DFT results

According to r2SCAN, YBe3O3F3 [R3] has a density ρ of 3.64 g/cm3, an E_compound − E_competing phases of 204 meV/atom and an energy of cohesion of 6.04 eV atom⁻¹.
According to r2SCAN, Sr2LaO3 [P-3m1] has a density ρ of 5.84 g/cm3, an E_compound − E_competing phases of 25 meV/atom and a density of states at the Fermi energy of 0.18 per eV per atom.
At the r2SCAN+rVV10 level, B1 O3 Y1 [R32] shows a density ρ of 4.14 g/cm3, an E_compound − E_competing phases of 70 meV/atom and an energy of cohesion of 7.20 eV atom⁻¹.
According to r2SCAN, BeGe2Si3As2 [P-4m2] has a density ρ of 4.00 g/cm3, an E_compound − E_competing phases of 23 meV/atom and an energy of cohesion of 4.04 eV atom⁻¹.
At the r2SCAN level, WRe3Ir2Al4 [P4mm] shows a density ρ of 14.56 g/cm3, an energy of cohesion of 6.47 eV atom⁻¹ and a density of states at the Fermi energy of 0.288 per eV per atom.
According to HSE06, Al1 Pt1 Ta1 [Pnma] (spin polarisation off) has a density ρ of 14.25 g/cm3.
At the r2SCAN+rVV10 level, O6 Te2 Zr1 [P2₁/c] shows a density ρ of 4.88 g/cm3, an E_compound − E_competing phases of 43 meV/atom and an energy of cohesion of 5.10 eV atom⁻¹.
At the r2SCAN level, As1 B1 O3 [R3c] shows a density ρ of 3.23 g/cm3, an E_compound − E_competing phases of 68 meV/atom and an energy of cohesion of 5.35 eV atom⁻¹.
According to r2SCAN, AcAs [Fm-3m] has a density ρ of 7.50 g/cm3, an E_compound − E_competing phases of -452 meV/atom and an energy of cohesion of 4.98 eV atom⁻¹.
According to r2SCAN+rVV10, ordered Sn₀.₃₇₅Ge₀.₅Si₀.₁₂₅ [I-42m] has a density ρ of 5.32 g/cm3, an E_compound − E_competing phases of 41 meV/atom and an energy of cohesion of 3.89 eV atom⁻¹.
According to r2SCAN+rVV10, ZrNbWO6(AsO4) [P42] has a density ρ of 5.40 g/cm3, an E_compound − E_competing phases of 94 meV/atom and an energy of cohesion of 6.23 eV atom⁻¹.
According to r2SCAN, Zr4CN3 [Pm-3m] has a density ρ of 7.07 g/cm3, an E_compound − E_competing phases of 5 meV/atom, an energy of cohesion of 7.33 eV atom⁻¹ and a density of states at the Fermi energy of 0.29 per eV per atom.
According to r2SCAN+rVV10, As1 Ru1 Te1 [P2₁/c] has a density ρ of 8.53 g/cm3, an E_compound − E_competing phases of 135 meV/atom and an energy of cohesion of 4.44 eV atom⁻¹. Experimentally, it has a density of 8.58 g/cm³ (arsenopyrite type, 298 K, X-ray density).
According to PBEsol, Zr2BS [P63/mmc] has a density ρ of 5.85 g/cm3, an E_compound − E_competing phases of 30 meV/atom and a density of states at the Fermi energy of 0.48 per eV per atom.
According to r2SCAN+U+rVV10, As2 Ni1 O6 [P-31m] has a density ρ of 5.82 g/cm3 and an E_compound − E_competing phases of -70 meV/atom.
According to rev-vdW-DF2, Ta2CAs2 [R-3m] has a density ρ of 10.89 g/cm3, an E_compound − E_competing phases of 190 meV/atom and a density of states at the Fermi energy of 0.14 per eV per atom.
According to r2SCAN, AgCuSb2Se4 [P21/c] has a density ρ of 5.91 g/cm3, an E_compound − E_competing phases of 15 meV/atom and an energy of cohesion of 2.98 eV atom⁻¹.
At the r2SCAN level, D1a WNi₄ shows a density ρ of 12.24 g/cm3, an E_compound − E_competing phases of -7 meV/atom, an energy of cohesion of 5.38 eV atom⁻¹ and a density of states at the Fermi energy of 0.87 per eV per atom.
At the r2SCAN level, Ag1 Na2 P1 S4 [P2₁] shows a density ρ of 2.98 g/cm3 and an energy of cohesion of 3.29 eV atom⁻¹.
At the r2SCAN+rVV10 level, InGaSe3 [P3m1] shows a density ρ of 5.53 g/cm3, an E_compound − E_competing phases of 21 meV/atom and an energy of cohesion of 3.43 eV atom⁻¹.
According to r2SCAN, NaTeO3 [R3] has a density ρ of 5.24 g/cm3, an E_compound − E_competing phases of 104 meV/atom and an energy of cohesion of 3.69 eV atom⁻¹.
At the r2SCAN level, Hf1 La1 N2 [Fd-3m] shows a density ρ of 9.95 g/cm3, an E_compound − E_competing phases of 42 meV/atom, an energy of cohesion of 6.70 eV atom⁻¹ and a density of states at the Fermi energy of 0.19 per eV per atom.
According to r2SCAN, N2 Rb1 Ta1 [Pna2₁] has a density ρ of 6.17 g/cm3, an E_compound − E_competing phases of -234 meV/atom and an energy of cohesion of 5.68 eV atom⁻¹.
At the r2SCAN level, F1 Li1 O1 Ti1 [Pc] shows a density ρ of 3.86 g/cm3, an E_compound − E_competing phases of 422 meV/atom and an energy of cohesion of 5.06 eV atom⁻¹.
At the r2SCAN+rVV10 level, Ag1 Ta1 Te2 [P6₃mc] shows a density ρ of 9.18 g/cm3, an E_compound − E_competing phases of 150 meV/atom, an energy of cohesion of 4.30 eV atom⁻¹ and a density of states at the Fermi energy of 0.02 per eV per atom.
According to r2SCAN, Al2 O1 Ti3 [P4₁32] has a density ρ of 4.35 g/cm3, an E_compound − E_competing phases of -48 meV/atom, an energy of cohesion of 5.30 eV atom⁻¹ and a density of states at the Fermi energy of 0.37 per eV per atom.
At the r2SCAN level, Ba4 Ga5 Zn3 [P-6m2] shows a density ρ of 5.28 g/cm3, an E_compound − E_competing phases of 30 meV/atom, an energy of cohesion of 2.66 eV atom⁻¹ and a density of states at the Fermi energy of 0.53 per eV per atom.
According to r2SCAN+rVV10, B4 F1 N3 O1 [Cm] has a density ρ of 2.31 g/cm3, an E_compound − E_competing phases of 42 meV/atom and an energy of cohesion of 6.64 eV atom⁻¹.
According to r2SCAN, Rh2 Te1 [Fm-3m] has a density ρ of 10.21 g/cm3, an E_compound − E_competing phases of 46 meV/atom, an energy of cohesion of 4.60 eV atom⁻¹ and a density of states at the Fermi energy of 0.81 per eV per atom.
According to r2SCAN, Cr1 Nb1 O6 Ti1 [P312] has a density ρ of 5.13 g/cm3, an E_compound − E_competing phases of 37 meV/atom and an energy of cohesion of 6.40 eV atom⁻¹.
According to r2SCAN, C4 Na5 S2 [Immm] has a density ρ of 1.97 g/cm3, an E_compound − E_competing phases of 49 meV/atom, an energy of cohesion of 4.45 eV atom⁻¹ and a density of states at the Fermi energy of 0.13 per eV per atom.
At the r2SCAN level, Fe1 O4 Pr1 [P2/c] shows a density ρ of 5.88 g/cm3.